First-principles data

crystal & space group & case & theory & remark & specific surface energy [J m⁻²] \\
\hline
(10$\bar{1}$0)-oriented B1 Hf2 Sn1 surface & P6$_{3}$/mmc, hexagonal & - & DFT-r2SCAN & - & 1.82 \\
(241)-oriented monoclinic Gd$_{2}$MoO$_{6}$ surface & - & - & r2SCAN+U & - & 0.97 \\
(1$\bar{1}$1)-oriented Ga31 O48 Sb1 surface & P1, triclinic & - & DFT-r2SCAN & - & 1.20 \\
(11$\bar{2}$0)-oriented Fe9 Hf2 Zr1 surface & R$\bar{3}$m, rhombohedral & - & DFT-r2SCAN & - & 2.53 \\
(101)-oriented Ba2 O8 V2 Zn1 surface & P2$_{1}$/c, monoclinic & - & r2SCAN+U & - & 0.64 \\
Cu2Ga2SeS3 & C2 & (20-1) surface & DFT-r2SCAN & - & 0.54 \\
(110)-oriented C3 La2 N6 surface & C2/c, monoclinic & - & DFT-r2SCAN & - & 0.61 \\
(010)-oriented Ir3 Si5 Zr2 surface & Ibam, orthorhombic & - & DFT-r2SCAN & - & 1.68 \\
(10$\bar{1}$2)-oriented Sn3 Ti5 surface & P6$_{3}$/mcm, hexagonal & - & DFT (LDA) & - & 1.69 \\
(101)-oriented Cd3 K1 Rh1 surface & Imma, orthorhombic & - & DFT-r2SCAN & - & 0.57 \\
(001)-oriented La1 O4 Sr1 surface & Amm2, orthorhombic & another cut & r2SCAN+rVV10 & may be polar & 0.73 \\
(110)-oriented Ba1 Cd11 surface & I4$_{1}$/amd, tetragonal & - & DFT-r2SCAN & - & 0.71 \\
(201)-oriented Pt2 Si1 Y1 surface & Pnma, orthorhombic & - & DFT-r2SCAN & - & 1.48 \\
(110)-oriented Au1 Cs3 Sn4 surface & Pmmn, orthorhombic & - & DFT-r2SCAN & - & 0.18 \\
(301)-oriented Bi1 Mg2 O6 V1 surface & Pnma, orthorhombic & - & DFT-r2SCAN & - & 0.79 \\
(2$\bar{1}$0)-oriented Ca35 N12 Pt1 Te18 surface & P1, triclinic & - & r2SCAN+rVV10 & - & 0.72 \\
(111)-oriented B1 Ti1 W1 surface & Cmcm, orthorhombic & - & DFT-r2SCAN & - & 3.13 \\
(21$\bar{3}$1)-oriented Cu1 Ho1 In1 surface & P$\bar{6}$2m, hexagonal & - & DFT-r2SCAN & - & 1.34 \\
Sr2NbO4 & Cmce & (111) surface & DFT-r2SCAN & - & 0.87 \\
(10$\bar{1}$1)-oriented Hf2 N3 Y1 surface & P6$_{3}$/mmc, hexagonal & - & DFT-r2SCAN & - & 1.95 \\
Fe4Al3Si & P-1 & (1-10) surface & DFT-r2SCAN & - & 1.65 \\
(211)-oriented C15 CaAl$_{2}$ surface & - & - & DFT-r2SCAN & - & 1.03 \\
(221)-oriented Au1 Sb1 Ti6 surface & Pm$\bar{3}$, cubic & - & DFT-r2SCAN & - & 1.98 \\
(111)-oriented rhenium monosilicide surface & P2$_{1}$3, cubic & - & DFT-r2SCAN & - & 2.45 \\
(221)-oriented L12 Ni$_{3}$Ga surface & - & - & DFT-r2SCAN & - & 2.07 \\
(100)-oriented K2 Se3 Sn1 surface & P2$_{1}$/c, monoclinic & - & DFT-r2SCAN & - & 0.13 \\
(10$\bar{1}$7)-oriented As2 Se4 Si1 surface & R$\bar{3}$m, rhombohedral & - & r2SCAN+rVV10 & - & 0.26 \\
(11$\bar{1}$)-oriented Ge8 Mg16 P31 Sb1 Sn8 surface & P1, triclinic & - & DFT-r2SCAN & - & 0.78 \\
(110)-oriented Ag2 C3 S3 surface & P$\bar{1}$, triclinic & - & DFT-r2SCAN & - & 0.23 \\
(110)-oriented W5Si3-type Cr$_{5}$Si$_{3}$ surface & - & - & DFT-r2SCAN & - & 1.75 \\
(0001)-oriented Al1 Hf1 Ti1 surface & P6$_{3}$/mmc, hexagonal & - & DFT-r2SCAN & - & 2.15 \\
HfCrCo & Amm2 & (013) surface & DFT-r2SCAN & - & 2.37 \\